First-principles data

monoclinic HfO2 (P21/c), Ti on Hf's site next to Zr on Hf's site, charge -2, spin 1, about C1 symmetry, nucleus: Ti with 7 O at 2.14 to 2.34 Å, part of the defect and with the most spin / PBEsol on HSE06 geometries (remark: transition-metal guests' couplings missed their lab check; the orbital term is left out, and may be large) / axial ⁴⁷Ti hyperfine coupling b (A∥ = a + 2b): -3.03 MHz
4H-silicon carbide, Ti(Si)-F(i) associate, 4H polytype, charge 0, spin 1/2, on the quasi-cubic site of Si, about Cs symmetry, nucleus: Ti with 1 F at 1.87 Å, 4 C at 1.99 to 2.20 Å and 3 Si at 2.53 to 2.58 Å, part of the defect and with the most spin / r2SCAN on HSE06 geometries (remark: transition-metal guests' couplings missed their lab check; this charge is never the stable one; the orbital term is left out, and may be large; in a test radical the isotropic part was over 25% off the all-electron value) / axial ⁴⁷Ti hyperfine coupling b (A∥ = a + 2b): 9.29 MHz
B1 magnesium oxide, Na(Mg)-Ti(Mg) associate, charge 0, spin 1/2, about Cs symmetry, nucleus: Ti with 6 O at 1.98 to 2.12 Å, part of the defect and with the most spin / PBEsol on HSE06 geometries (remark: transition-metal guests' couplings missed their lab check; the orbital term is left out, and may be large) / axial ⁴⁷Ti hyperfine coupling b (A∥ = a + 2b): 16.1 MHz
rutile (titanium dioxide), Pd(Ti), charge -2, spin 1, about D2h symmetry, nucleus: Ti with 6 O at 1.86 to 2.01 Å, 2.93 Å from the atom with the most spin, mean of 2 alike / hybrid DFT (HSE06) (remark: hardly checked against measurements for such a metal; the orbital term is left out, and may be large) / axial ⁴⁷Ti hyperfine coupling b (A∥ = a + 2b): 0.13 MHz
tetragonal strontium titanate, W(Ti), charge +1, spin 1/2, about C1 symmetry, nucleus: Ti with 6 O at 1.89 to 2.00 Å, 3.92 Å from the atom with the most spin / r2SCAN on HSE06 geometries (remark: hardly checked against measurements for such a metal; some of the distortion may be the host's own; the orbital term is left out, and may be large; in a test radical the isotropic part was over 25% off the all-electron value) / axial ⁴⁷Ti hyperfine coupling b (A∥ = a + 2b): 1.50 MHz